## an extra Sr atom in organosilicate glass (SiCOH) with one methyl group to three Si, charge +1, Fermi level at mid-gap, mean over cells' lowest sites
r2SCAN meta-GGA results
remark: not checked against measurements; the glass is a bond-switching model
solution energy (against bulk Sr): -0.59 eV
solution energy (against a free Sr atom): -2.42 eV

## ZrC (zirconium carbide) (space group Fm3̄m, cubic), Zn dopant on a C site
RPBE on r2SCAN geometries results
remark: not checked against measurements
solution energy (against bulk Zn and diamond): 3.06 eV

## NiAl (nickel monoaluminide) (space group Pm3̄m, cubic), Y dopant on an Al site, element-rich limits at μi = μi(pure element) or where a vacancy formation energy reaches zero, other compounds neglected
PBEsol on r2SCAN geometries results
remark: not checked against measurements
solution energy (Ni-rich, Y from bulk Y): 0.64 eV
solution energy (Al-rich, Y from bulk Y): 1.76 eV

## Ni₂Si (dinickel silicide) (space group Pnma, orthorhombic), Ge in an interstitial position
optB86b-vdW on r2SCAN geometries results
remark: not checked against measurements; it pushes an atom of Si off its site
solution energy (against bulk Ge): 4.02 eV